{"compound": "CaGeRhSi₂", "space_group": "I4mm, no. 107", "method": "r2SCAN", "electrons per atom (filled shells, Rh 4d)": 8.5, "band centre from the Fermi level (filled shells, Rh 4d) [eV]": -3.38, "electrons per atom (filled shells, Ge 4s)": 1.5, "band centre from the Fermi level (filled shells, Ge 4s) [eV]": -8.70, "electrons per atom (filled shells, Ge 4p)": 3.1, "band centre from the Fermi level (filled shells, Ge 4p) [eV]": -3.45}
{"compound": "Ag₃Pd₂", "space_group": "P4/mmm, no. 123", "method": "r2SCAN", "electrons per atom (filled shells, Pd 4d)": 9.5, "band centre from the Fermi level (filled shells, Pd 4d) [eV]": -1.83, "electrons per atom (filled shells, Ag 4d)": 9.9, "band centre from the Fermi level (filled shells, Ag 4d) [eV]": -4.26}
{"compound": "Ag₂Ba₆IrPd", "space_group": "R3, no. 146", "method": "r2SCAN", "electrons per atom (filled shells, Ag 4d)": 9.9, "band centre from the Fermi level (filled shells, Ag 4d) [eV]": -4.95}
{"compound": "O₇Pr₃Sb", "space_group": "Cmcm, no. 63", "method": "r2SCAN", "electrons per atom (filled shells, Pr 5d)": 1.2, "band centre from the valence band top (filled shells, Pr 5d) [eV]": -2.20, "electrons per atom (filled shells, Sb 5s)": 0.7, "band centre from the valence band top (filled shells, Sb 5s) [eV]": -7.82, "electrons per atom (filled shells, Sb 5p)": 1.1, "band centre from the valence band top (filled shells, Sb 5p) [eV]": -4.39}
{"compound": "Ga₄Ti₂Zr", "space_group": "I4/mmm, no. 139", "method": "r2SCAN", "electrons per atom (filled shells, Ga 4p)": 2.3, "band centre from the Fermi level (filled shells, Ga 4p) [eV]": -3.19}
{"compound": "Br₆CsLi₂U", "space_group": "C2/c, no. 15", "method": "r2SCAN+U", "electrons per atom (filled shells, Cs 5p)": 6.0, "band centre from the valence band top (filled shells, Cs 5p) [eV]": -8.83, "electrons per atom (filled shells, U 6d)": 1.7, "electrons per atom (filled shells, U 5f)": 3.2, "band centre from the valence band top (filled shells, U 5f) [eV]": -0.10, "electrons per atom (filled shells, Br 4p)": 5.5}
{"compound": "Pd₁₂PtSb₃", "space_group": "P4/mmm, no. 123", "method": "r2SCAN", "electrons per atom (filled shells, Sb 5p)": 3.0, "band centre from the Fermi level (filled shells, Sb 5p) [eV]": -4.89}
{"compound": "C₁₇H₁₆O₄S₂", "space_group": "C2/c, no. 15", "method": "r2SCAN+rVV10", "electrons per atom (filled shells, S 3p)": 1.7, "band centre from the valence band top (filled shells, S 3p) [eV]": -7.15}
{"compound": "Au₄CuMg₃", "space_group": "P4/mmm, no. 123", "method": "r2SCAN", "electrons per atom (filled shells, Cu 3d)": 9.8, "band centre from the Fermi level (filled shells, Cu 3d) [eV]": -2.49, "electrons per atom (filled shells, Au 5d)": 9.8, "band centre from the Fermi level (filled shells, Au 5d) [eV]": -5.03}
{"compound": "As₄AuLa₂Rh₃", "space_group": "P4̄m2, no. 115", "method": "r2SCAN", "electrons per atom (filled shells, La 5d)": 2.2, "band centre from the Fermi level (filled shells, La 5d) [eV]": -2.83, "electrons per atom (filled shells, La 4f)": 0.2, "band centre from the Fermi level (filled shells, La 4f) [eV]": -1.88, "electrons per atom (filled shells, Rh 4d)": 8.3, "band centre from the Fermi level (filled shells, Rh 4d) [eV]": -2.73}
{"compound": "C₁₂H₁₁Fe₂NO₈S₂", "space_group": "P1̄, no. 2", "method": "r2SCAN+rVV10", "electrons per atom (filled shells, N 2p)": 3.2, "band centre from the valence band top (filled shells, N 2p) [eV]": -4.48, "electrons per atom (filled shells, H 1s)": 0.7, "band centre from the valence band top (filled shells, H 1s) [eV]": -5.88, "electrons per atom (filled shells, Fe 3d)": 6.9, "band centre from the valence band top (filled shells, Fe 3d) [eV]": -2.40}
{"compound": "F₄K₂MnO₃P", "space_group": "P2₁/c, no. 14", "method": "r2SCAN+U", "electrons per atom (filled shells, O 2p)": 5.1, "band centre from the valence band top (filled shells, O 2p) [eV]": -3.26, "electrons per atom (filled shells, F 2p)": 5.7, "band centre from the valence band top (filled shells, F 2p) [eV]": -3.94}
{"compound": "CsLaPo2", "space_group": "R-3m", "method": "r2SCAN+rVV10", "electrons per atom (filled shells, Po 6p)": 4.8, "band centre from the valence band top (filled shells, Po 6p) [eV]": -1.23}
{"compound": "KEuO2", "space_group": "P63/mmc", "method": "r2SCAN", "electrons per atom (filled shells, K 3p)": 5.9, "band centre from the valence band top (filled shells, K 3p) [eV]": -13.57, "electrons per atom (filled shells, Eu 5d)": 1.2, "band centre from the valence band top (filled shells, Eu 5d) [eV]": -2.73, "electrons per atom (filled shells, Eu 4f)": 6.2, "band centre from the valence band top (filled shells, Eu 4f) [eV]": -1.18}
{"compound": "Ge₃La₄Ru", "space_group": "Pmm2, no. 25", "method": "r2SCAN", "electrons per atom (filled shells, La 5d)": 2.1, "band centre from the Fermi level (filled shells, La 5d) [eV]": -1.92, "electrons per atom (filled shells, La 4f)": 0.2, "band centre from the Fermi level (filled shells, La 4f) [eV]": -1.53, "electrons per atom (filled shells, Ru 4d)": 7.4, "band centre from the Fermi level (filled shells, Ru 4d) [eV]": -2.05}
{"compound": "K₂Se₄TlU", "space_group": "P2/m, no. 10", "method": "r2SCAN+rVV10", "electrons per atom (filled shells, U 5f)": 2.8, "band centre from the valence band top (filled shells, U 5f) [eV]": -1.03, "electrons per atom (filled shells, Se 4p)": 4.6, "band centre from the valence band top (filled shells, Se 4p) [eV]": -1.99}
{"compound": "Au₂PdZn₃", "space_group": "P4/mmm, no. 123", "method": "r2SCAN", "electrons per atom (filled shells, Pd 4d)": 9.6, "band centre from the Fermi level (filled shells, Pd 4d) [eV]": -3.26, "electrons per atom (filled shells, Au 5d)": 9.8, "band centre from the Fermi level (filled shells, Au 5d) [eV]": -5.11, "electrons per atom (filled shells, Zn 3d)": 10, "band centre from the Fermi level (filled shells, Zn 3d) [eV]": -7.73}
{"compound": "Li₄O₆PtRh", "space_group": "C2, no. 5", "method": "r2SCAN", "electrons per atom (filled shells, Pt 5d)": 7.6, "band centre from the valence band top (filled shells, Pt 5d) [eV]": -4.03, "electrons per atom (filled shells, Rh 4d)": 7.0, "band centre from the valence band top (filled shells, Rh 4d) [eV]": -3.21, "electrons per atom (filled shells, O 2p)": 5.0, "band centre from the valence band top (filled shells, O 2p) [eV]": -3.61}
{"compound": "Cs₂KNpO₅", "space_group": "Immm, no. 71", "method": "r2SCAN", "electrons per atom (filled shells, Np 5f)": 3.5, "band centre from the valence band top (filled shells, Np 5f) [eV]": -2.03, "electrons per atom (filled shells, O 2p)": 4.7, "band centre from the valence band top (filled shells, O 2p) [eV]": -2.00}
{"compound": "AcCoGeH", "space_group": "P4/nmm, no. 129", "method": "r2SCAN", "electrons per atom (filled shells, Ge 4s)": 1.4, "band centre from the Fermi level (filled shells, Ge 4s) [eV]": -8.94, "electrons per atom (filled shells, Ge 4p)": 3.0, "band centre from the Fermi level (filled shells, Ge 4p) [eV]": -2.94, "electrons per atom (filled shells, H 1s)": 1.1, "band centre from the Fermi level (filled shells, H 1s) [eV]": -4.19}
{"compound": "AlAu₄Mg₂Sn", "space_group": "R3̄m, no. 166", "method": "r2SCAN", "electrons per atom (filled shells, Au 5d)": 9.7, "band centre from the Fermi level (filled shells, Au 5d) [eV]": -5.38, "electrons per atom (filled shells, Al 3p)": 2.8, "band centre from the Fermi level (filled shells, Al 3p) [eV]": -4.39, "electrons per atom (filled shells, Sn 5s)": 1.7, "band centre from the Fermi level (filled shells, Sn 5s) [eV]": -7.55}
{"compound": "Mg₅Pd₄Rh", "space_group": "P4/mmm, no. 123", "method": "r2SCAN", "electrons per atom (filled shells, Rh 4d)": 8.9, "band centre from the Fermi level (filled shells, Rh 4d) [eV]": -1.89, "electrons per atom (filled shells, Pd 4d)": 9.7, "band centre from the Fermi level (filled shells, Pd 4d) [eV]": -3.24}
{"compound": "Cu₅F₁₂Li", "space_group": "Cmmm, no. 65", "method": "r2SCAN", "electrons per atom (filled shells, Cu 3d)": 9.0, "band centre from the Fermi level (filled shells, Cu 3d) [eV]": -2.77, "electrons per atom (filled shells, F 2p)": 5.7, "band centre from the Fermi level (filled shells, F 2p) [eV]": -4.41}
{"compound": "CeF₇K₃", "space_group": "Cm, no. 8", "method": "r2SCAN", "electrons per atom (filled shells, F 2p)": 5.6, "band centre from the valence band top (filled shells, F 2p) [eV]": -0.87}
{"compound": "Cr4PuSe8", "space_group": "R-3m", "method": "r2SCAN", "electrons per atom (filled shells, Cr 3d)": 4.7, "band centre from the Fermi level (filled shells, Cr 3d) [eV]": -2.15, "electrons per atom (filled shells, Pu 6d)": 2.2, "electrons per atom (filled shells, Pu 5f)": 5.3, "band centre from the Fermi level (filled shells, Pu 5f) [eV]": -1.38, "electrons per atom (filled shells, Se 4p)": 4.5}
{"compound": "K2ReBr4F2", "space_group": "C2/m", "method": "r2SCAN+rVV10", "electrons per atom (filled shells, K 3p)": 6.0, "band centre from the valence band top (filled shells, K 3p) [eV]": -12.98, "electrons per atom (filled shells, Re 5d)": 4.9, "band centre from the valence band top (filled shells, Re 5d) [eV]": -3.12, "electrons per atom (filled shells, Br 4p)": 5.4, "band centre from the valence band top (filled shells, Br 4p) [eV]": -2.64}
{"compound": "Ag₂S₄TaTl", "space_group": "Ama2, no. 40", "method": "r2SCAN+rVV10", "electrons per atom (filled shells, Tl 6s)": 2.0, "band centre from the valence band top (filled shells, Tl 6s) [eV]": -4.60, "electrons per atom (filled shells, Tl 6p)": 0.8, "electrons per atom (filled shells, Ag 4d)": 9.7, "band centre from the valence band top (filled shells, Ag 4d) [eV]": -3.64, "electrons per atom (filled shells, Ta 5d)": 3.8}
{"compound": "CuLa₂PdZn₄", "space_group": "Amm2, no. 38", "method": "r2SCAN", "electrons per atom (filled shells, La 5d)": 2.8, "band centre from the Fermi level (filled shells, La 5d) [eV]": -2.39, "electrons per atom (filled shells, La 4f)": 0.2, "band centre from the Fermi level (filled shells, La 4f) [eV]": -1.66, "electrons per atom (filled shells, Pd 4d)": 9.4, "band centre from the Fermi level (filled shells, Pd 4d) [eV]": -3.54}
{"compound": "L21 Co₂FeGe", "method": "r2SCAN", "electrons per atom (filled shells, Co 3d)": 7.9, "band centre from the Fermi level (filled shells, Co 3d) [eV]": -2.76, "electrons per atom (filled shells, Fe 3d)": 6.6, "band centre from the Fermi level (filled shells, Fe 3d) [eV]": -3.87, "electrons per atom (filled shells, Ge 4s)": 1.4, "band centre from the Fermi level (filled shells, Ge 4s) [eV]": -10.49}
{"compound": "C9H12ClN", "space_group": "P-1", "method": "r2SCAN+rVV10", "electrons per atom (filled shells, Cl 3p)": 5.7, "band centre from the valence band top (filled shells, Cl 3p) [eV]": -0.18}
{"compound": "Ce₄N₂S₃", "space_group": "C2/m, no. 12", "method": "r2SCAN", "electrons per atom (filled shells, S 3p)": 4.7, "band centre from the Fermi level (filled shells, S 3p) [eV]": -3.94}
{"compound": "Au₂Pt₃Sr", "space_group": "P6/mmm, no. 191", "method": "r2SCAN", "electrons per atom (filled shells, Pt 5d)": 9.1, "band centre from the Fermi level (filled shells, Pt 5d) [eV]": -2.75, "electrons per atom (filled shells, Au 5d)": 9.7, "band centre from the Fermi level (filled shells, Au 5d) [eV]": -4.45}